{"compound": "bixbyite In2O3", "space_group": "Ia-3", "system": "Zn on In's site, C2-symmetric In site, neutral, 1 unpaired electron", "method": "HSE06 (partly with r2SCAN force constants) + T-matrix and Boltzmann transport", "remark": "the same calculation in r2SCAN missed its lab check; leaves out scattering by the defect's spin or reorientation; the change in the bonds probably reaches beyond the atoms calculated", "defect concentration at which κ_latt(300 K) is 10% below its defect-free value [cm^-3]": 4.4e+19, "defect concentration at which κ_latt(300 K) is 50% below its defect-free value [cm^-3]": 7.8e+20}
{"compound": "ZnInGaO₄", "space_group": "R3m", "system": "Gd_Ga, ordered structure, neutral defect, directionally averaged", "method": "r2SCAN + T-matrix and Boltzmann transport", "remark": "this method missed its lab check; the real, disordered material conducts heat much less well", "defect concentration at which κ_latt(300 K) is 10% below its defect-free value [cm^-3]": 3.3e+19, "defect concentration at which κ_latt(300 K) is 50% below its defect-free value [cm^-3]": 8.9e+20}
{"compound": "3C-SiC", "system": "S_C, q = +1, 1 unpaired spin, without phonon-carrier scattering", "method": "HSE06 (partly with r2SCAN force constants) + T-matrix and Boltzmann transport", "remark": "the same calculation in r2SCAN missed its lab check on dopants that give free carriers; the defect's scattering is probably a little low; leaves out scattering by the defect's spin or reorientation; may not be converged in the phonon mesh", "defect concentration at which κ_latt(300 K) is 10% below its defect-free value [cm^-3]": 7.6e+18, "defect concentration at which κ_latt(300 K) is 50% below its defect-free value [cm^-3]": 1.8e+20}
{"compound": "AlSb", "space_group": "F4̄3m", "system": "Feᵢ, neutral charge state, spin magnetic moment 2 μ_B", "method": "PBEsol (partly with r2SCAN force constants) + T-matrix and Boltzmann transport", "remark": "the same calculation in r2SCAN missed its lab check; leaves out scattering by the defect's spin or reorientation", "defect concentration at which κ_latt(300 K) is 10% below its defect-free value [cm^-3]": 1.2e+19, "defect concentration at which κ_latt(300 K) is 50% below its defect-free value [cm^-3]": 1.8e+20}
{"compound": "ZnTe", "space_group": "F4̄3m", "system": "H_Te, q = +1, H displaced from the lattice site on relaxation, similar to a vacancy–interstitial complex, without phonon–carrier scattering", "method": "r2SCAN + T-matrix and Boltzmann transport", "remark": "this method missed its lab check on dopants that give free carriers; the defect's scattering is probably a little low", "defect concentration at which κ_latt(300 K) is 10% below its defect-free value [cm^-3]": 4.7e+18, "defect concentration at which κ_latt(300 K) is 50% below its defect-free value [cm^-3]": 5.8e+19}